r2SCAN gives K4H4TeSSe2 [Cm] a mean distance from the K site to its first shell of neighbours of 3.368 Å.